First-principles data

interstitial H near the interface of non-crystalline SiO₂ on β-Ga₂O₃(010), 3.4 Å inside a-SiO₂ from interface 1, coordinated by 1 O (q = +1) or 1 Si (q = -1) by TASK (remark: one site in one model; its depth differs with its charge; the same calculation in HSE06 missed its lab check) => effective correlation energy U (charge 0) -2.64 eV
Zn_Hf point defect close to the interface of amorphous HfO₂ on amorphous InGaZnO₄, 2.6 Å deep in the a-HfO₂ layer measured from interface 2, bonded to 6 O by r²SCAN (remark: one site in one model; includes a wider rearrangement of the stack; the same calculation in HSE06 missed its lab check) => effective correlation energy U (charge -1) -0.20 eV
C_Si near the SiO₂/4H-SiC polar-face interfaces (model 3), in 4H-SiC at 0.8 Å from interface 1, the Si-face (0001) side contacting SiO₂, (3C, 1O)-coordinated site by HSE (remark: one site in one model; this method missed its lab check) => effective correlation energy U (charge 0) 2.47 eV, effective correlation energy U (charge -1) 0.63 eV
a Si vacancy near the interface of Al2O3 on Si(001), 4.6 Å into the Si from interface 2, the lower (001) face of Si against Al2O3, at a site bonded to 4 Si by HSE (remark: one site in one model; a nearby site is lower; a lower state of another sort isn't counted; this method missed its lab check) => effective correlation energy U (charge 0) 0.79 eV
an O vacancy near the interface of amorphous HfO2 on amorphous In2O3, 1.0 Å into the amorphous HfO2 from interface 1, at a site bonded to 3 Hf + 1 In by TASK (remark: one site in one model; not converged with the cell's size; a lower structure may be missing; the same calculation in HSE06 missed its lab check) => effective correlation energy U (charge +1) -0.81 eV
Ge vacancy near the SiO₂/relaxed Si₀.₂₅Ge₀.₇₅(001) interface, z = 3.3 Å into Si₀.₂₅Ge₀.₇₅, with z = 0 at interface 2, site surrounded by 3 Ge and 1 Si nearest neighbours by HSE (remark: one site in one model; a nearby site is lower; a lower state of another sort isn't counted; this method missed its lab check) => effective correlation energy U (charge 0) 0.37 eV, effective correlation energy U (charge -1) 0.52 eV, effective correlation energy U (charge -2) 0.50 eV
interstitial O in amorphous InGaZnO4 (cooled at 270 K/ps), at a site where it rests at charge 0 as a peroxide ion, with O bonded to Zn at 2.01 Å, Zn at 2.05 Å, In at 2.34 Å, and O bonded to Zn at 2.06 Å, Ga at 2.14 Å by HSE06 (relaxed in HSE06) (remark: a learned potential made the glass; not checked against measurements, and a related check on crystals missed; one site in one model; includes a lasting rearrangement of the glass; a lower form of another sort isn't counted) => effective correlation energy U -0.98 eV
As on Si's site near the interface of SiO2 on Si(001) (model 3), 1.6 Å deep in the a-SiO₂ layer measured from interface 2, bonded to 4 O by TASK (remark: one site in one model; not converged with the cell's size; the same calculation in HSE06 missed its lab check) => effective correlation energy U (charge 0) 0.52 eV
a-Ga-Zn-O (Ga:Zn = 2:1) containing an O_i defect, at a site where it rests at charge 0 as a peroxide ion, with O bonded to Ga at 1.95 Å, Zn at 2.03 Å, Ga at 2.03 Å, and O bonded to Ga at 1.99 Å, Zn at 2.22 Å by HISS (remark: a learned potential made the glass; not checked against measurements, and a related check on crystals missed; a single hole may be bound too weakly; one site in one model; includes a lasting rearrangement of the glass; a lower form of another sort isn't counted) => effective correlation energy U -1.44 eV
oxygen vacancy near the a-Y₂O₃/a-SiO₂ interface, z = 0.7 Å into a-Y₂O₃ (z = 0 at interface 1), bonding neighbors: 1 Si, 3 Y by TASK (remark: one site in one model; a nearby site is lower; a lower state of another sort isn't counted; a lower structure may be missing; the same calculation in HSE06 missed its lab check) => effective correlation energy U (charge +1) -0.28 eV
O vacancy in the interfacial region between Al₂O₃ and the As-terminated GaAs(001) substrate, 4.7 Å deep in a-Al₂O₃ from interface 1 (top As-terminated (001) surface of GaAs), 2-fold Al-coordinated site by HSE (remark: one site in one model; a lower structure may be missing; this method missed its lab check) => effective correlation energy U (charge +1) -0.84 eV
interstitial H near the HfO₂/In-terminated InP(001) interface, 0.5 Å into the amorphous HfO2 from interface 2, the lower cation-terminated (001) face of InP against HfO2, bonded to 1 H at charge +1, bonded to 1 Hf + 1 In at charge -1 by r²SCAN (remark: one site in one model; the defect moves or rebonds away from this site; a charge may be bound only by the small cell; the same calculation in HSE06 missed its lab check) => effective correlation energy U (charge 0) -0.07 eV
a Ga vacancy near the interface of Al2O3 on As-terminated In0.5Ga0.5As(001), 5.4 Å into the In0.5Ga0.5As from interface 1, the upper As-terminated (001) face of In0.5Ga0.5As against Al2O3, at a site bonded to 4 As by HSE (remark: one site in one model; the defect moves or rebonds away from this site; this method missed its lab check) => effective correlation energy U (charge +2) -0.44 eV
interstitial Ge near the interface of HfO2/SiO2 on Si0.75Ge0.25(001) strained to Si, 0.9 Å into the Si0.75Ge0.25 from interface 4, the lower (001) face of Si0.75Ge0.25 against SiO2, bonded to 3 O at charge +2, bonded to 2 Si at charge -1 by r²SCAN (remark: one site in one model; the same calculation in HSE06 missed its lab check) => effective correlation energy U (charge 0) 2.14 eV, effective correlation energy U (charge -1) 1.00 eV
Hf on Si's site near the interface of HfO2 on Si(001), 1.3 Å into the Si from interface 2, the lower (001) face of Si against HfO2, at a site bonded to 4 Si by HSE (remark: one site in one model; includes a wider rearrangement of the stack) => effective correlation energy U (charge -1) -0.10 eV
Zn_Hf point defect close to the interface of amorphous HfO₂ on amorphous In₃GaZn₂O₈, 1.7 Å deep in the a-HfO₂ layer measured from interface 2, bonded to 6 O by HISS (remark: one site in one model; involves a charge at which the stack's own anions bond to each other; the same calculation in HSE06 missed its lab check) => effective correlation energy U (charge 0) 1.33 eV
aluminum vacancy (V_Al) in the vicinity of the Al₂O₃/Al₀.₂₅Ga₀.₇₅N(0001) interface, 3.4 Å deep in Al₀.₂₅Ga₀.₇₅N from interface 1, the Ga-polar (0001) face of Al₀.₂₅Ga₀.₇₅N in contact with Al₂O₃, 4-fold N coordinated by HISS (remark: one site in one model; a broken-symmetry spin state; the same calculation in HSE06 missed its lab check) => effective correlation energy U (charge 0) 0.42 eV
vacancy on a Ge site near the interface of pseudomorphic Ge on (001) Si, 0.7 Å into the Ge from interface 1, at a site bonded to 2 Ge + 2 Si by r²SCAN (remark: one site in one model; the same calculation in HSE06 missed its lab check) => effective correlation energy U (charge -1) 0.21 eV
O_i in a-In-Ga-Zn-O (In:Ga:Zn = 1:1:2), at a site where it rests at charge 0 as a peroxide ion, with O bonded to Zn at 1.97 Å, In at 2.17 Å, and O bonded to Zn at 2.06 Å, Zn at 2.06 Å, Zn at 2.41 Å by HSE (remark: a learned potential made the glass; not checked against measurements, and a related check on crystals missed; a single hole may be bound too weakly; one site in one model) => effective correlation energy U -1.02 eV
N replacing O near the interface of SiO₂ on the polar Al₀.₂₅Ga₀.₇₅N surfaces, a-SiO₂, 1.1 Å from interface 1 on metal-polar Al₀.₂₅Ga₀.₇₅N(0001), 1 Al + 1 Si nearest neighbours by TASK (remark: one site in one model; the same calculation in HSE06 missed its lab check) => effective correlation energy U (charge +2) 0.88 eV, effective correlation energy U (charge +1) 0.39 eV, effective correlation energy U (charge 0) 1.70 eV
interstitial O in amorphous Ga-Zn oxide (Ga:Zn = 1:2), at a site where it rests at charge 0 as a peroxide ion, with O bonded to Ga at 1.86 Å, Zn at 2.09 Å, and O bonded to Zn at 1.91 Å, Zn at 2.12 Å by HSE06 (relaxed in HSE06) (remark: a learned potential made the glass; not checked against measurements, and a related check on crystals missed; one site in one model; includes a lasting rearrangement of the glass; a lower form of another sort isn't counted) => effective correlation energy U -0.64 eV
Si on Hf's site near the interface of monoclinic HfO2(001) on amorphous SiO2, 0.4 Å into the monoclinic HfO2 from interface 2, at a site bonded to 7 O by HSE (remark: one site in one model; includes a wider rearrangement of the stack; involves a charge at which the stack's own anions bond to each other; this method missed its lab check) => effective correlation energy U (charge +1) -0.62 eV
Zn_Hf point defect close to the interface of amorphous HfO₂ on amorphous InGa₃Zn₂O₈, 1.3 Å deep in the a-HfO₂ layer measured from interface 2, bonded to 6 O by HSE (remark: one site in one model; a broken-symmetry spin state; this method missed its lab check) => effective correlation energy U (charge 0) 0.61 eV
silicon monovacancy near the interface of HfSiO₄ with the (001) face of silicon, Si side of interface 1 (upper Si(001) face adjoining HfSiO₄), depth 1.8 Å, site with 4 Si neighbors by HISS (remark: one site in one model; a nearby site is lower; a lower state of another sort isn't counted; the defect moves or rebonds away from this site; includes a wider rearrangement of the stack; the same calculation in HSE06 missed its lab check) => effective correlation energy U (charge +1) 0.89 eV